Q: What does r²SCAN+U give for calcium manganese oxide (CaMnO3) (Cmcm)?
A: The electron effective mass for density of states calculations is 0.93 m₀, the effective density of states in the conduction band at 300 K is 2.2e+19 per cm³, the splitting between the lowest CB and the next like-spin CB is 0.02 eV, the hole effective mass m_h* is 1.5 m₀, the density of states effective mass of holes is 2.2 m₀ and the hole effective density of states (Nv) at 300 K is 8.1e+19 per cm³.

Q: What does r²SCAN give for calcium copper mercury fluoride (CaCuHg2F8) (P-1)?
A: The electron effective mass for density of states calculations is 0.54 m₀, the effective density of states in the conduction band at 300 K is 1e+19 per cm³, the splitting between the lowest CB and the next like-spin CB is 0.35 eV, the separation between the spin-up and spin-down conduction band minima is 0.13 eV, the hole effective mass m_h* is 13 m₀ and the density of states effective mass of holes is 11 m₀.

Q: What does r²SCAN+rVV10 give for barium tin telluride (Ba2SnTe3) (P-3m1)?
A: The electron effective mass for density of states calculations is 0.46 m₀, the effective density of states in the conduction band at 300 K is 7.7e+18 per cm³, the energy separation to the next conduction band is 0.59 eV, the hole effective mass m_h* is 2.6 m₀, the density of states effective mass of holes is 8.1 m₀ and the hole effective density of states (Nv) at 300 K is 5.8e+20 per cm³.

Q: What does r²SCAN+rVV10 give for sodium lithium thallium chloride (NaLiTlCl3) (P2_1/m)?
A: The electron effective mass for density of states calculations is 1.7 m₀, the effective density of states in the conduction band at 300 K is 5.7e+19 per cm³, the energy separation to the next conduction band is 0.00 eV, the hole effective mass m_h* is 1.9 m₀, the density of states effective mass of holes is 2.6 m₀ and the hole effective density of states (Nv) at 300 K is 1e+20 per cm³.

Q: What does r²SCAN give for strontium platinum osmium oxide (SrPtOsO6) (P312)?
A: The electron effective mass for density of states calculations is 2.7 m₀, the effective density of states in the conduction band at 300 K is 1.1e+20 per cm³, the splitting between the lowest CB and the next like-spin CB is 2.16 eV, the separation between the spin-up and spin-down conduction band minima is 0.66 eV, the hole effective mass m_h* is 5.9 m₀ and the density of states effective mass of holes is 6.6 m₀.

Q: What does r²SCAN+rVV10 give for Cs4AtCl3 (Cmmm)?
A: The electron effective mass for density of states calculations is 0.38 m₀, the effective density of states in the conduction band at 300 K is 5.9e+18 per cm³, the energy separation to the next conduction band is 0.38 eV, the hole effective mass m_h* is 2.7 m₀, the density of states effective mass of holes is 5.3 m₀ and the hole effective density of states (Nv) at 300 K is 3e+20 per cm³.

Q: What does r²SCAN+rVV10 give for Cs2NbSeS2 (C2/m)?
A: The electron effective mass for density of states calculations is 1.8 m₀, the effective density of states in the conduction band at 300 K is 6.1e+19 per cm³, the energy separation to the next conduction band is 0.43 eV, the hole effective mass m_h* is 3.4 m₀, the density of states effective mass of holes is 6.0 m₀ and the hole effective density of states (Nv) at 300 K is 3.7e+20 per cm³.

Task: estimate the r²SCAN result for Au2O2(SO4) (Pc).
Answer: electron effective mass for density of states calculations 6.6 m₀, effective density of states in the conduction band at 300 K 4.3e+20 per cm³, energy separation to the next conduction band 0.00 eV, hole effective mass m_h* 7.4 m₀, density of states effective mass of holes 7.1 m₀ and hole effective density of states (Nv) at 300 K 4.8e+20 per cm³

Task: estimate the r²SCAN+rVV10 result for BaAu2SiSe3S (P1).
Answer: electron effective mass for density of states calculations 0.29 m₀, effective density of states in the conduction band at 300 K 3.9e+18 per cm³, energy separation to the next conduction band 1.76 eV, hole effective mass m_h* 0.44 m₀, density of states effective mass of holes 0.57 m₀ and hole effective density of states (Nv) at 300 K 1.1e+19 per cm³

Q: What does r²SCAN give for CdO (R3m)?
A: The electron effective mass for density of states calculations is 0.050 m₀, the effective density of states in the conduction band at 300 K is 2.8e+17 per cm³, the energy separation to the next conduction band is 3.07 eV, the hole effective mass m_h* is 1.8 m₀, the density of states effective mass of holes is 2.8 m₀ and the hole effective density of states (Nv) at 300 K is 1.2e+20 per cm³.

Q: What does r²SCAN+rVV10 give for Cu2SO4 (Fddd)?
A: The electron effective mass for density of states calculations is 0.92 m₀, the effective density of states in the conduction band at 300 K is 2.2e+19 per cm³, the energy separation to the next conduction band is 0.90 eV, the hole effective mass m_h* is 3.4 m₀, the density of states effective mass of holes is 7.5 m₀ and the hole effective density of states (Nv) at 300 K is 5.1e+20 per cm³.

Task: estimate the r²SCAN+rVV10 result for rubidium bismuth tin bromide (RbBiSnBr6) (P312).
Answer: electron effective mass for density of states calculations 0.70 m₀, effective density of states in the conduction band at 300 K 1.5e+19 per cm³, energy separation to the next conduction band 0.42 eV, hole effective mass m_h* 4.8 m₀, density of states effective mass of holes 6.1 m₀ and hole effective density of states (Nv) at 300 K 3.8e+20 per cm³

Q: What does r²SCAN+U+rVV10 give for francium manganese bromide (Fr2MnBr6) (Fm-3m)?
A: The electron effective mass for density of states calculations is 5.1 m₀, the effective density of states in the conduction band at 300 K is 2.9e+20 per cm³, the splitting between the lowest CB and the next like-spin CB is 0.18 eV, the hole effective mass m_h* is 1.8 m₀, the density of states effective mass of holes is 7.2 m₀ and the hole effective density of states (Nv) at 300 K is 4.8e+20 per cm³.

Task: estimate the r²SCAN result for lithium radium selenide (Li2RaSe2) (I4/mmm).
Answer: electron effective mass for density of states calculations 1.2 m₀, effective density of states in the conduction band at 300 K 3.4e+19 per cm³, energy separation to the next conduction band 0.32 eV, hole effective mass m_h* 0.86 m₀, density of states effective mass of holes 1.1 m₀ and hole effective density of states (Nv) at 300 K 3e+19 per cm³

Task: estimate the r²SCAN result for cesium potassium plutonium oxide (Cs2KPuO5) (Immm).
Answer: electron effective mass for density of states calculations 12 m₀, effective density of states in the conduction band at 300 K 1.1e+21 per cm³, splitting between the lowest CB and the next like-spin CB 0.00 eV, hole effective mass m_h* 3.5 m₀, density of states effective mass of holes 5.4 m₀ and hole effective density of states (Nv) at 300 K 3.2e+20 per cm³

Q: What does r²SCAN give for cerium manganese aluminum sulfide (Ce3MnAlS7) (P6_3)?
A: The electron effective mass for density of states calculations is 41 m₀, the effective density of states in the conduction band at 300 K is 6.7e+21 per cm³, the splitting between the lowest CB and the next like-spin CB is 0.00 eV, the density of states effective mass of holes is 33 m₀, the hole effective density of states (Nv) at 300 K is 4.9e+21 per cm³ and the energy offset ΔE to the next same-spin valence band is 0.00 eV.

Q: What does r²SCAN give for cubic perovskite AgMgF3?
A: The electron effective mass for density of states calculations is 0.47 m₀, the effective density of states in the conduction band at 300 K is 8.2e+18 per cm³, the hole effective mass m_h* is 4.3 m₀, the density of states effective mass of holes is 29 m₀, the hole effective density of states (Nv) at 300 K is 3.8e+21 per cm³ and the splitting of the top two valence bands is 0.00 eV.

Task: estimate the r²SCAN result for AgSbSO2F6 (P2_1/c).
Answer: electron effective mass for density of states calculations 22 m₀, effective density of states in the conduction band at 300 K 2.5e+21 per cm³, energy separation to the next conduction band 0.00 eV, hole effective mass m_h* 21 m₀, density of states effective mass of holes 26 m₀ and hole effective density of states (Nv) at 300 K 3.4e+21 per cm³

Task: estimate the r²SCAN+rVV10 result for bismuth gallium chloride (Bi5Ga3Cl12) (R-3c).
Answer: electron effective mass for density of states calculations 8.8 m₀, effective density of states in the conduction band at 300 K 6.5e+20 per cm³, energy separation to the next conduction band 0.00 eV, hole effective mass m_h* 7.1 m₀, density of states effective mass of holes 9.1 m₀ and hole effective density of states (Nv) at 300 K 6.9e+20 per cm³

Q: What does r²SCAN+rVV10 give for gallium aluminum selenide (Ga3AlSe4) (P6_3mc)?
A: The electron effective mass for density of states calculations is 1.4 m₀, the effective density of states in the conduction band at 300 K is 4.3e+19 per cm³, the energy separation to the next conduction band is 0.00 eV, the hole effective mass m_h* is 0.43 m₀, the density of states effective mass of holes is 0.88 m₀ and the hole effective density of states (Nv) at 300 K is 2.1e+19 per cm³.

Q: What does r²SCAN give for Ba7H12F2 (P-6)?
A: The electron effective mass for density of states calculations is 5.0 m₀, the effective density of states in the conduction band at 300 K is 2.8e+20 per cm³, the energy separation to the next conduction band is 0.06 eV, the hole effective mass m_h* is 3.5 m₀, the density of states effective mass of holes is 5.0 m₀ and the hole effective density of states (Nv) at 300 K is 2.8e+20 per cm³.

Q: What does r²SCAN+rVV10 give for C9H11FN2O5 (P21)?
A: The electron effective mass for density of states calculations is 6.2 m₀, the effective density of states in the conduction band at 300 K is 3.9e+20 per cm³, the energy separation to the next conduction band is 0.18 eV, the hole effective mass m_h* is 14 m₀, the density of states effective mass of holes is 12 m₀ and the hole effective density of states (Nv) at 300 K is 1e+21 per cm³.

Q: What does r²SCAN+U give for Mn3(PO4)2 (P-1)?
A: The electron effective mass for density of states calculations is 0.55 m₀, the effective density of states in the conduction band at 300 K is 1e+19 per cm³, the splitting between the lowest CB and the next like-spin CB is 0.65 eV, the hole effective mass m_h* is 22 m₀, the density of states effective mass of holes is 13 m₀ and the hole effective density of states (Nv) at 300 K is 1.1e+21 per cm³.

Q: What does r²SCAN+U+rVV10 give for thallium cadmium manganese chloride (Tl3Cd2MnCl9) (P-3m1)?
A: The electron effective mass for density of states calculations is 0.33 m₀, the effective density of states in the conduction band at 300 K is 4.7e+18 per cm³, the splitting between the lowest CB and the next like-spin CB is 1.04 eV, the hole effective mass m_h* is 0.78 m₀, the density of states effective mass of holes is 1.7 m₀ and the hole effective density of states (Nv) at 300 K is 5.3e+19 per cm³.